CrB-type VB (130) surface; GGA-PBEsol; work function: 4.73 eV
cobalt copper germanide (Co2CuGe2) [Pmma, No. 51], (013) surface plane; r²SCAN; work function: 4.70 eV
Li-Sr-In compound LiSrIn4 [Immm, No. 71], (103) surface plane; r²SCAN; work function: 3.71 eV
Sr-Ag-In compound SrAgIn4 [Cmcm, No. 63], (010) surface plane; r²SCAN; work function: 4.02 eV
Cu-Ag compound Cu6Ag [Immm, No. 71], (015) surface plane; r²SCAN; work function: 4.62 eV
Hf4ON (11-1) surface [P21/c, No. 14]; r²SCAN; work function: 3.52 eV
cubic perovskite SrFeO3 [Pm-3m], (110) surface; r²SCAN; work function: 5.77 eV
CaPdSn2 [Cmcm], (130) surface; r²SCAN; work function: 3.71 eV
D03 Fe3Ga (211) surface; r²SCAN; work function: 4.25 eV
Fe-Co-Al compound FeCo3Al2 [P-3m1, No. 164], (0001) surface plane; r²SCAN; work function: 4.23 eV
hafnium rhodium silicide (HfRhSi) [Pnma, No. 62], (001) surface plane; r²SCAN; work function: 4.40 eV
ScCu6Si2 [P4/mmm], (102) surface; r²SCAN; work function: 4.34 eV
RuBe4 [I4/m], (121) surface; r²SCAN; work function: 5.06 eV
Ni-Zn-Al compound Ni5ZnAl2 [Pbam, No. 55], (201) surface plane, spin-restricted; r2SCAN+rVV10; work function: 4.95 eV
Ba-Ag-Sn compound Ba2Ag2Sn [C2/c, No. 15], (201) surface plane; r2SCAN+rVV10; work function: 2.47 eV
Sb2AsTe [R-3m], (11-23) surface; r2SCAN+rVV10; work function: 4.37 eV
titanium iridium oxide (Ti3IrO) [Cmcm, No. 63], (001) surface plane; r²SCAN; work function: 3.43 eV
Ta-Ru compound Ta2Ru [I4/mmm, No. 139], (103) surface plane; r²SCAN; work function: 4.56 eV
Sc-Rh-In compound Sc11Rh4In9 [Cmmm, No. 65], (120) surface plane; r2SCAN+rVV10; work function: 3.80 eV
CoGe2 [Cmce], (311) surface, no spin; GGA-PBEsol; work function: 4.66 eV
scandium zirconium nitride (Sc4ZrN5) [I4/m, No. 87], (310) surface plane; r²SCAN; work function: 2.35 eV
Ni4Ge3Si (016) surface [P21/m, No. 11], spin-restricted; r²SCAN; work function: 4.58 eV
Sc-Ni-In compound ScNi4In [F-43m, No. 216], (110) surface plane, spin-restricted; r²SCAN; work function: 4.15 eV
calcium rhodium germanide (CaRh3Ge7) [R-3c, No. 167], (11-26) surface plane; r2SCAN+rVV10; work function: 4.47 eV